DFT results

According to rev-vdW-DF2 on r2SCAN+rVV10 geometries, one Br atom on freestanding N-doped porous graphene (one C₆ ring removed, N substituting for the 6 rim atoms) (remark: r2SCAN+rVV10 missed the one such barrier measured; may not be converged; partly strain, at r2SCAN+rVV10's lattice constant) has a relative energy ΔE at the permeation TS (vs. free atom) of -0.08 eV and an energy relative to ½ Br2 (at the transition state for passing through) of 1.16 eV. At the r2SCAN-D4//ωB97X-D3(BJ) level, the electron-impact fragmentation of SiCl2(OH)2 gas into the cation SiCl(OH)2⁺ and the atomic anion Cl⁻ (remark: not checked against measurements) shows a 0 K thermochemical threshold energy of 8.50 eV. According to PBEsol, a vacancy on Al's site in B3 AlP (net charge -3 e) (remark: a lower structure may have been missed; this charge state may not be the stable one) has a vacancy–P distance (4 nearest P atoms) of 2.17 Å. According to r²SCAN, an O atom (bonded to 1 In, 1 Ga and 1 Zn; 3.68 Å from the defect) at an O vacancy (charge 0; the missing O was bonded to 1 In, 1 Ga and 1 Zn; nearest metals Zn at 1.4 Å, Ga at 1.7 Å, In at 1.9 Å, Zn at 2.8 Å and Zn at 3.4 Å) in reduced-density amorphous InGaZnO4 (ρ = 5.53 g cm⁻³) (remark: not checked against measurements; a learned potential made the glass; with the core hole its sign may differ) has an O 1s binding energy shift without final-state effects, relative to the O average in the defect-free film of -0.25 eV and an O 1s binding energy shift without final-state effects, relative to the same atom in the absence of the defect of -0.06 eV. According to RPBE at r2SCAN's lattice, a pair made of Si-site Sn and interstitial H (Sn_Si–H_i) in low quartz (SiO2) (charge state -1, C1 symmetry) has a H-O bond distance at the defect in the 72-site cell with one k-point of 1.001 Å and a H···O separation between the defect's hydrogen atom and the nearest acceptor it points towards in the 72-site cell with a single k-point of 1.519 Å. According to r²SCAN, a pair made of Se-site N and a Se-site vacancy (N_Se–V_Se) in 2H-WSe2 (2H polytype, at the measured lattice, charge -1, atom: Se with 3 W at 2.49 to 2.52 Å, 3.5 Å from the defect) (remark: the ground state's spin is unsure) has a ground-state partial charge on selenium from Bader analysis of -0.57 e and a Bader charge difference Δq of Se (defective minus pristine crystal) of -0.02 e. At the PBEsol (partly with r2SCAN force constants) + T-matrix and Boltzmann transport level, Zn-site Fe (Fe_Zn) in wurtzite ZnO [P63mc, #186] (1 × 10^20 defects per cm^3, each with charge +1 and 5 unpaired electrons, no scattering by free carriers, mean over crystal directions) (remark: the same calculation in r2SCAN missed its lab check on dopants that give free carriers; the defect's scattering is probably a little low; leaves out scattering by the defect's spin or reorientation) shows a κ_lat at 300 K with boundary scattering (L = 20 nm) of 9.77 W m⁻¹ K⁻¹, a κ_lat at 300 K with boundary scattering (L = 100 nm) of 19.2 W m⁻¹ K⁻¹ and a κ_lat at 300 K with boundary scattering (L = 1000 nm) of 32.0 W m⁻¹ K⁻¹. According to PBE0-D3(BJ)/SMD//B3LYP-D4 with no outer waters and a literature proton hydration energy, the aqueous equilibrium [TiOCl2(H2O)3] ⇌ [TiOCl2(OH)(H2O)2]⁻ + H⁺ (remark: the same calculation in ωB97M-V/SMD missed its lab check; the method's mean absolute error on like measurements is 4.1 log units; a structure keeps a stray imaginary mode) has an acid ionization constant (pK_a) at 25 °C of 3.5. At the harmonic transition-state theory on RPBE//rev-vdW-DF2 level, the reaction Ta(NH)Cl4* → TaCl4* + NH* on N-terminated ε-TaN(10-11) (remark: the barrier may be far too high, as the path may not begin at the reactant's lowest pose) shows a log10(k_rev/s⁻¹) at 300 °C, per site at unit coverages of -3.1. At the a collision-limit estimate on PBE0-D3(BJ) level, the gas-phase reaction V(NHMe)4 → V(NHMe)3 + NHMe (remark: not checked against measurements) shows a log10 of an upper bound on the high-pressure rate constant in s⁻¹ at 200 °C of -12.4, a log10 of an upper bound on the high-pressure rate constant in s⁻¹ at 300 °C of -6.8 and a log10 of an upper bound on the high-pressure rate constant in s⁻¹ at 400 °C of -2.8. According to optB88-vdW//rev-vdW-DF2, the reaction IrO(hfac)* → Ir(hfac)* + O* on Ir(111) (hfac: hexafluoroacetylacetonate) (remark: the same calculation in rev-vdW-DF2 missed its lab check) has a barrier height from the adsorbed reactant to the transition state of 0.63 eV. At the harmonic transition-state theory on r2SCAN+rVV10//rev-vdW-DF2 level, the reaction Cu(dmap)2* → Cu(CH3N(CH3)CH2C(CH3)O)(dmap)* + H* on Cu(111) (dmap: 1-dimethylamino-2-propoxide) (remark: the same calculation in rev-vdW-DF2 missed its lab check on barriers) shows a log10(k_f/s⁻¹) at 200 °C of 6.6, a log10(k_f/s⁻¹) at 300 °C of 7.8, a log10(k_f/s⁻¹) at 400 °C of 8.7, a log10(k_rev/s⁻¹) at 300 °C, per site at unit coverages of 6.1 and a base-10 logarithm of the reactive sticking coefficient at 300 °C of 0.0. According to RPBE//rev-vdW-DF2, SiI3N(C(CH3)(NCH3))(CH3)* → Me-amd* + SiI3* on the Si-terminated CoSi2(111) surface (Me-amd: N,N'-dimethylacetamidinate) (remark: a lower, chelated state may have been missed; only an estimate, as no saddle converged; the reactant is unbound in this method, so this means little) has a barrier height from the adsorbed reactant to the transition state of 1.12 eV. According to PBEsol on rescaled r2SCAN geometries, a free-standing 2.99 nm thick (0001) film of Ru [P63/mmc, #194] (thickness: 14 atomic layers, top-side adsorbate: ordered N at 7.9 atoms/nm², temperature: 300 K, transport direction: [1-100]) (remark: not checked against measurements) has a ballistic Landauer conductance per unit width at μ − E_F = -0.2 eV of 49.8 G₀/nm, a ballistic Landauer conductance per unit width at μ − E_F = -0.1 eV of 51.0 G₀/nm, a ballistic Landauer conductance per unit width at μ − E_F = +0.1 eV of 51.7 G₀/nm and a ballistic Landauer conductance per unit width at μ − E_F = +0.2 eV of 52.8 G₀/nm. According to B2GP-PLYP-D3(BJ)//ωB97X-D3(BJ), the gas-phase dissociative ionization e⁻ + Te(iPr)F → TeF + iPr⁺ + 2 e⁻ (remark: not checked against measurements) has a 0 K thermochemical threshold energy of 9.47 eV. According to HSE06-D3(BJ)//r2SCAN+rVV10, the reaction N-H* + MoO2Cl2 → N-MoO2Cl* + HCl at a full inhibitor layer of pinacolborane (bound by HBpin + H* → BC6H12O2* + H2; 1.7 per nm²) on a-Si3N4 with 4.3 NH2/nm² and 4.3 NH/nm² (surface cell area 1.16 nm²) (remark: not checked against measurements; its edge-sharing tetrahedra may be unusually reactive; one patch of a glass that a learned potential made; the slab has a lower form) has a net reaction energy with reactants and products at infinite separation of -0.05 eV.